Compound & System & Functional & Remark & Result \\
\hline
the gas-phase reaction WFCl5 → WFCl4 + Cl & - & a collision-limit estimate on ωB97M(2)//PBE0-D3(BJ) & not checked against measurements & log10 of the upper limit to the high-pressure-limit rate constant (s⁻¹) at 200 °C -6.2; log10 of the upper limit to the high-pressure-limit rate constant (s⁻¹) at 300 °C -2.1; log10 of the upper limit to the high-pressure-limit rate constant (s⁻¹) at 400 °C 0.8 \\
gas-phase reaction LaCp2(NMe2) → LaCp2 + NMe2 & - & a collision-limit estimate on ωB97M(2)//PBE0-D3(BJ) & not checked against measurements & log10 of the upper limit to the high-pressure-limit rate constant (s⁻¹) at 200 °C -18.7; log10 of the upper limit to the high-pressure-limit rate constant (s⁻¹) at 300 °C -12.1; log10 of the upper limit to the high-pressure-limit rate constant (s⁻¹) at 400 °C -7.6 \\
gas-phase reaction Ru(PF3)3 → Ru(PF3)2 + PF3 & - & a collision-limit estimate on CCSD(T)//PBE0-D3(BJ) & not checked against measurements; a ground state's spin is unsure & log10 of the upper limit to the high-pressure-limit rate constant (s⁻¹) at 200 °C 1.6; log10 of the upper limit to the high-pressure-limit rate constant (s⁻¹) at 300 °C 4.6; log10 of the upper limit to the high-pressure-limit rate constant (s⁻¹) at 400 °C 6.7 \\
gas-phase reaction TiCl(NH2)3 → TiCl(NH2)2 + NH2 & - & a collision-limit estimate on ωB97M-V//PBE0-D3(BJ) & not checked against measurements & log10 of the upper limit to the high-pressure-limit rate constant (s⁻¹) at 200 °C -18.2; log10 of the upper limit to the high-pressure-limit rate constant (s⁻¹) at 300 °C -11.8; log10 of the upper limit to the high-pressure-limit rate constant (s⁻¹) at 400 °C -7.3 \\
gas-phase reaction [Hf(OiPr)4]2 → 2 Hf(OiPr)4 & - & a collision-limit estimate on ωB97M(2)//PBE0-D3(BJ) & not checked against measurements & log10 of the upper limit to the high-pressure-limit rate constant (s⁻¹) at 200 °C 6.0; log10 of the upper limit to the high-pressure-limit rate constant (s⁻¹) at 300 °C 9.3; log10 of the upper limit to the high-pressure-limit rate constant (s⁻¹) at 400 °C 11.5 \\
gas-phase reaction GeH(NMe2)3 → Ge(NMe2)3 + H & - & a collision-limit estimate on PBE0-D3(BJ) & not checked against measurements & log10 of the upper limit to the high-pressure-limit rate constant (s⁻¹) at 200 °C -18.4; log10 of the upper limit to the high-pressure-limit rate constant (s⁻¹) at 300 °C -12.2; log10 of the upper limit to the high-pressure-limit rate constant (s⁻¹) at 400 °C -7.9 \\
gas-phase reaction ReF → Re + F & - & a collision-limit estimate on ωB97M-V//PBE0-D3(BJ) & not checked against measurements; a ground state's spin is unsure & log10 of the upper limit to the high-pressure-limit rate constant (s⁻¹) at 200 °C -29.8; log10 of the upper limit to the high-pressure-limit rate constant (s⁻¹) at 300 °C -22.0; log10 of the upper limit to the high-pressure-limit rate constant (s⁻¹) at 400 °C -16.5 \\
gas-phase reaction WCl(NH2)5 → W(NH2)5 + Cl & - & a collision-limit estimate on PBE0-D3(BJ) & not checked against measurements & log10 of the upper limit to the high-pressure-limit rate constant (s⁻¹) at 200 °C -12.0; log10 of the upper limit to the high-pressure-limit rate constant (s⁻¹) at 300 °C -6.8; log10 of the upper limit to the high-pressure-limit rate constant (s⁻¹) at 400 °C -3.2 \\
the gas-phase reaction PdMe2(tmeda) → PdMe2 + tmeda & tmeda: tetramethylethylenediamine & a collision-limit estimate on PBE0-D3(BJ) & not checked against measurements & log10 of the upper limit to the high-pressure-limit rate constant (s⁻¹) at 200 °C 1.9; log10 of the upper limit to the high-pressure-limit rate constant (s⁻¹) at 300 °C 5.0; log10 of the upper limit to the high-pressure-limit rate constant (s⁻¹) at 400 °C 7.2 \\
gas-phase reaction Pt(CO)3(CNMe) → Pt(CO)2(CNMe) + CO & CNMe: methyl isocyanide & a collision-limit estimate on CCSD(T)//PBE0-D3(BJ) & not checked against measurements; at the collision or kT/h limit & log10 of the upper limit to the high-pressure-limit rate constant (s⁻¹) at 200 °C 13.0; log10 of the upper limit to the high-pressure-limit rate constant (s⁻¹) at 300 °C 13.1; log10 of the upper limit to the high-pressure-limit rate constant (s⁻¹) at 400 °C 13.1 \\
gas-phase reaction BCl2(OPh) → BCl2 + OPh & - & a collision-limit estimate on PBE0-D3(BJ) & not checked against measurements & log10 of the upper limit to the high-pressure-limit rate constant (s⁻¹) at 200 °C -31.8; log10 of the upper limit to the high-pressure-limit rate constant (s⁻¹) at 300 °C -22.9; log10 of the upper limit to the high-pressure-limit rate constant (s⁻¹) at 400 °C -16.6 \\
gas-phase reaction Ru(CO)4(NH3) → Ru(CO)4 + NH3 & - & a collision-limit estimate on CCSD(T)//PBE0-D3(BJ) & not checked against measurements & log10 of the upper limit to the high-pressure-limit rate constant (s⁻¹) at 200 °C 8.3; log10 of the upper limit to the high-pressure-limit rate constant (s⁻¹) at 300 °C 10.0; log10 of the upper limit to the high-pressure-limit rate constant (s⁻¹) at 400 °C 11.1 \\
the gas-phase reaction ZrPhCl3 → ZrCl3 + Ph & - & a collision-limit estimate on ωB97M(2)//PBE0-D3(BJ) & not checked against measurements & log10 of the upper limit to the high-pressure-limit rate constant (s⁻¹) at 200 °C -18.6; log10 of the upper limit to the high-pressure-limit rate constant (s⁻¹) at 300 °C -12.1; log10 of the upper limit to the high-pressure-limit rate constant (s⁻¹) at 400 °C -7.5 \\
gas-phase reaction GeMe3Br → GeMe3 + Br & - & a collision-limit estimate on PBE0-D3(BJ) & not checked against measurements & log10 of the upper limit to the high-pressure-limit rate constant (s⁻¹) at 200 °C -24.3; log10 of the upper limit to the high-pressure-limit rate constant (s⁻¹) at 300 °C -17.2; log10 of the upper limit to the high-pressure-limit rate constant (s⁻¹) at 400 °C -12.2 \\
the gas-phase reaction Zr(SiMe3)(NMe2)3 → Zr(NMe2)3 + SiMe3 & - & a collision-limit estimate on ωB97M(2)//PBE0-D3(BJ) & not checked against measurements & log10 of the upper limit to the high-pressure-limit rate constant (s⁻¹) at 200 °C -9.9; log10 of the upper limit to the high-pressure-limit rate constant (s⁻¹) at 300 °C -4.7; log10 of the upper limit to the high-pressure-limit rate constant (s⁻¹) at 400 °C -1.1 \\
gas-phase reaction AuMe3(vtms) → AuMe3 + SiMe3(vinyl) & vtms: vinyltrimethylsilane & a collision-limit estimate on r2SCAN-D4//PBE0-D3(BJ) & not checked against measurements; at the collision or kT/h limit & log10 of the upper limit to the high-pressure-limit rate constant (s⁻¹) at 400 °C 13.1 \\
gas-phase reaction WCl5(py) → WCl5 + pyridine & py: pyridine & a collision-limit estimate on ωB97M(2)//PBE0-D3(BJ) & not checked against measurements; spin-orbit coupling is treated only roughly & log10 of the upper limit to the high-pressure-limit rate constant (s⁻¹) at 200 °C 4.3; log10 of the upper limit to the high-pressure-limit rate constant (s⁻¹) at 300 °C 6.7; log10 of the upper limit to the high-pressure-limit rate constant (s⁻¹) at 400 °C 8.5 \\
gas-phase reaction SiCp(OMe)3 → SiCp(OMe)2 + OMe & - & a collision-limit estimate on ωB97M-V//PBE0-D3(BJ) & not checked against measurements & log10 of the upper limit to the high-pressure-limit rate constant (s⁻¹) at 200 °C -36.8; log10 of the upper limit to the high-pressure-limit rate constant (s⁻¹) at 300 °C -26.9; log10 of the upper limit to the high-pressure-limit rate constant (s⁻¹) at 400 °C -20.0 \\
the gas-phase reaction SiF3I → SiF3 + I & - & a collision-limit estimate on PBE0-D3(BJ) & not checked against measurements & log10 of the upper limit to the high-pressure-limit rate constant (s⁻¹) at 200 °C -18.6; log10 of the upper limit to the high-pressure-limit rate constant (s⁻¹) at 300 °C -12.5; log10 of the upper limit to the high-pressure-limit rate constant (s⁻¹) at 400 °C -8.2 \\
gas-phase reaction MgCl(SMe) → MgCl + SMe & - & a collision-limit estimate on ωB97M(2)//PBE0-D3(BJ) & not checked against measurements & log10 of the upper limit to the high-pressure-limit rate constant (s⁻¹) at 200 °C -15.5; log10 of the upper limit to the high-pressure-limit rate constant (s⁻¹) at 300 °C -9.8; log10 of the upper limit to the high-pressure-limit rate constant (s⁻¹) at 400 °C -5.8 \\
gas-phase reaction Si(NMe2)3(OSiMe3) → Si(NMe2)3 + OSiMe3 & - & a collision-limit estimate on PBE0-D3(BJ) & not checked against measurements & log10 of the upper limit to the high-pressure-limit rate constant (s⁻¹) at 200 °C -40.9; log10 of the upper limit to the high-pressure-limit rate constant (s⁻¹) at 300 °C -30.1; log10 of the upper limit to the high-pressure-limit rate constant (s⁻¹) at 400 °C -22.5 \\
gas-phase reaction Co(Me-amd)3 → Co(Me-amd)2 + Me-amd & Me-amd: N,N'-dimethylacetamidinato & a collision-limit estimate on ωB97M(2)//PBE0-D3(BJ) & not checked against measurements; the functionals disagree widely; far from the other functionals; a ground state's spin is unsure & log10 of the upper limit to the high-pressure-limit rate constant (s⁻¹) at 200 °C -7.2; log10 of the upper limit to the high-pressure-limit rate constant (s⁻¹) at 300 °C -2.1; log10 of the upper limit to the high-pressure-limit rate constant (s⁻¹) at 400 °C 1.6 \\
gas-phase reaction SnH2(NMe2)2 → SnH(NMe2)2 + H & - & a collision-limit estimate on ωB97M-V//PBE0-D3(BJ) & not checked against measurements & log10 of the upper limit to the high-pressure-limit rate constant (s⁻¹) at 200 °C -15.6; log10 of the upper limit to the high-pressure-limit rate constant (s⁻¹) at 300 °C -9.8; log10 of the upper limit to the high-pressure-limit rate constant (s⁻¹) at 400 °C -5.8 \\
gas-phase reaction Co(dmp)3 → Co(dmp)2 + dmp & dmp: 3-dimethylaminopropyl & a collision-limit estimate on ωB97M(2)//PBE0-D3(BJ) & not checked against measurements; far from the other functionals; a ground state's spin is unsure & log10 of the upper limit to the high-pressure-limit rate constant (s⁻¹) at 200 °C 0.6; log10 of the upper limit to the high-pressure-limit rate constant (s⁻¹) at 300 °C 4.4; log10 of the upper limit to the high-pressure-limit rate constant (s⁻¹) at 400 °C 7.1 \\
gas-phase reaction Mo(OH)5 → Mo(OH)4 + OH & - & a collision-limit estimate on CCSD(T)//PBE0-D3(BJ) & not checked against measurements & log10 of the upper limit to the high-pressure-limit rate constant (s⁻¹) at 200 °C -20.2; log10 of the upper limit to the high-pressure-limit rate constant (s⁻¹) at 300 °C -13.4; log10 of the upper limit to the high-pressure-limit rate constant (s⁻¹) at 400 °C -8.6 \\
gas-phase reaction MnCl → Mn + Cl & - & a collision-limit estimate on ωB97M(2)//PBE0-D3(BJ) & not checked against measurements & log10 of the upper limit to the high-pressure-limit rate constant (s⁻¹) at 200 °C -24.0; log10 of the upper limit to the high-pressure-limit rate constant (s⁻¹) at 300 °C -17.3; log10 of the upper limit to the high-pressure-limit rate constant (s⁻¹) at 400 °C -12.6 \\
gas-phase reaction La(iBu)Cl2 → LaCl2 + iBu & - & a collision-limit estimate on ωB97M-V//PBE0-D3(BJ) & not checked against measurements & log10 of the upper limit to the high-pressure-limit rate constant (s⁻¹) at 200 °C -12.4; log10 of the upper limit to the high-pressure-limit rate constant (s⁻¹) at 300 °C -6.8; log10 of the upper limit to the high-pressure-limit rate constant (s⁻¹) at 400 °C -2.8 \\
the gas-phase reaction Y(OH)3 → Y(OH)2 + OH & - & a collision-limit estimate on CCSD(T)//PBE0-D3(BJ) & not checked against measurements & log10 of the upper limit to the high-pressure-limit rate constant (s⁻¹) at 200 °C -39.3; log10 of the upper limit to the high-pressure-limit rate constant (s⁻¹) at 300 °C -29.4; log10 of the upper limit to the high-pressure-limit rate constant (s⁻¹) at 400 °C -22.4 \\
gas-phase reaction RhCp(CO)(N2) → RhCp(CO) + N2 & - & a collision-limit estimate on CCSD(T)//PBE0-D3(BJ) & not checked against measurements; a ground state's spin is unsure & log10 of the upper limit to the high-pressure-limit rate constant (s⁻¹) at 200 °C 6.0; log10 of the upper limit to the high-pressure-limit rate constant (s⁻¹) at 300 °C 8.1; log10 of the upper limit to the high-pressure-limit rate constant (s⁻¹) at 400 °C 9.5 \\
the gas-phase reaction SnHI3 → SnHI2 + I & - & a collision-limit estimate on CCSD(T)//PBE0-D3(BJ) & not checked against measurements & log10 of the upper limit to the high-pressure-limit rate constant (s⁻¹) at 200 °C -9.3; log10 of the upper limit to the high-pressure-limit rate constant (s⁻¹) at 300 °C -4.6; log10 of the upper limit to the high-pressure-limit rate constant (s⁻¹) at 400 °C -1.3 \\
gas-phase reaction AsCl2(OH) → AsCl2 + OH & - & a collision-limit estimate on ωB97M(2)//PBE0-D3(BJ) & not checked against measurements & log10 of the upper limit to the high-pressure-limit rate constant (s⁻¹) at 200 °C -21.9; log10 of the upper limit to the high-pressure-limit rate constant (s⁻¹) at 300 °C -15.0; log10 of the upper limit to the high-pressure-limit rate constant (s⁻¹) at 400 °C -10.1 \\
gas-phase reaction [Mo(OiPr)4]2 → 2 Mo(OiPr)4 & - & a collision-limit estimate on ωB97M-V//PBE0-D3(BJ) & not checked against measurements; a ground state's spin is unsure & log10 of the upper limit to the high-pressure-limit rate constant (s⁻¹) at 200 °C 0.7; log10 of the upper limit to the high-pressure-limit rate constant (s⁻¹) at 300 °C 4.5; log10 of the upper limit to the high-pressure-limit rate constant (s⁻¹) at 400 °C 7.2 \\